Computed values

γ-TaON, (100) surface, outermost layer N, subsurface Ta | r2SCAN | theoretical gap at face 2.53 eV
cubic AlRhRuZr (space group F-43m, #216), (100) surface, outermost layer RuRh, subsurface ZrAl | r2SCAN | work function 3.95 eV
HP2-SiS2, Si-site Mn, site 4e at 0.2 0.13 0.66 | r2SCAN with HSE06 band edges (remark: further charges may be stable) | emission width at 300 K (electron capture at charge 0) 0.43 eV
2H-CuScO2 (space group P63/mmc), (21-30) surface, ending in CuO2 over 2 Sc, from the bulk band edges | r2SCAN | electron affinity 1.95 eV
orthorhombic Na2KBO3 (space group Pmmn, #59), Na-site Mg, in the growth that favours it most | r2SCAN with HSE06 band edges (remark: further charges may be stable) | formation energy with Fermi level in mid gap -0.22 eV
rhombohedral Ga4CdAs4Se (space group R3m, #160), Ga antisite on the Cd site | HSE06 | transition level above valence band (+1/0) 1.11 eV | transition level below conduction band (+1/0) 0.00 eV
monoclinic NbAlO4, (001) surface, outermost layer O, subsurface AlO, from the bulk band edges | r2SCAN | ionization energy 7.22 eV
hexagonal PdNiAs (space group P-62m, #189) | r2SCAN | energy of formation -0.31 eV/atom
MgO (space group Fm-3m), N on O's site next to a vacancy of O | HSE06 (remark: N_O–v_O(+5) may not be converged) | transition level above valence band (+5/+2) 0.12 eV | transition level below conduction band (+5/+2) 6.42 eV
alpha-quartz GeO2, Ge-site P paired with an O-site vacancy | r2SCAN (remark: P_Ge–v_O(+3) has rearranged away from the named sites; P_Ge–v_O(+3) may not be converged) | binding energy (positive if they attract) (P_Ge(+1) + v_O(+2) → P_Ge–v_O(+3)) -0.95 eV
tetragonal AlInMnTe4 (space group I-4, #82), (100) surface, outermost layer half a layer of Te, subsurface MnInAl, from the bulk band edges | HSE06 | ionization energy 6.37 eV
AgMo3O6(PO4)2 (space group P21/m), (10-1) surface, ending in O over MoO3, from the bulk band edges | r2SCAN+U | ionization energy 7.02 eV
c-Si, substitutional P atom paired with a Si interstitial | HSE06 (remark: P_Si–Si_i(-1) has rearranged away from the named sites) | binding energy (positive if they attract) (P_Si(+1) + Si_i(-1) + e⁻ → P_Si–Si_i(-1)) 1.71 eV
trigonal GaGeO3 (space group P-31m, #162), O-site vacancy | HSE06 | transition level above valence band (+2/+1) 1.58 eV | transition level below conduction band (+2/+1) 2.35 eV | transition level above valence band (+1/0) 1.71 eV | transition level below conduction band (+1/0) 2.22 eV
chalcopyrite AlAgS2, Ag-site vacancy | r2SCAN with HSE06 band edges (remark: further charges may be stable) | transition level above valence band (0/-1) 0.47 eV | transition level below conduction band (0/-1) 2.69 eV
monoclinic CdCu2GeSe2S2 (space group C2, #5), (100) surface, outermost layer half a layer of Cu, subsurface SeS, from the bulk band edges | HSE06 | electron affinity 4.16 eV
orthorhombic Ti3O3N2 (space group Cmcm, #63), N-site C | HSE06 (remark: further charges may be stable) | transition level above valence band (+3/-1) 1.62 eV | transition level below conduction band (+3/-1) 1.11 eV
bixbyite In2O3 (space group Ia-3), C on O's site next to interstitial H | HSE06 (remark: the host may rearrange around C_O–H_i(+5); C_O–H_i(+5) may not be converged; the host may rearrange around C_O–H_i(+3)) | transition level above valence band (+5/+3) 1.67 eV | transition level below conduction band (+5/+3) 0.93 eV
Mg3ZnTe4 (space group P-43m), neutral Zn vacancy, Zn-rich | r2SCAN+rVV10 | unrelaxed formation energy 3.39 eV | change of net moment 2 μB
orthorhombic Ga2GeO5 (space group Cmcm, #63), Ge-site vacancy | HSE06 | transition level above valence band (-2/-4) 3.50 eV | transition level below conduction band (-2/-4) 1.05 eV
BaZn3(BO3)2F2 (space group P-3), neutral B vacancy, B-rich | r2SCAN | unrelaxed formation energy 11.07 eV | change of net moment 1 μB
monoclinic HfO2 (space group P21/c), Lu on Hf's site next to Y on Hf's site | HSE06 (remark: the host may rearrange around Lu_Hf–Y_Hf(+2); shallow levels aren't counted) | highest stable charge 2 e
scheelite NbYO4, (001) surface, outermost layer 2 O, subsurface YNb | r2SCAN | outer atoms move out from slab middle (O) -0.07 Å
orthorhombic SbAsSe3 (space group Pnma, #62), Se-site vacancy, site 4c at 0.5 0.25 0.12 | r2SCAN+rVV10 with HSE06 band edges | transition level above valence band (+2/-2) 0.66 eV | transition level below conduction band (+2/-2) 0.27 eV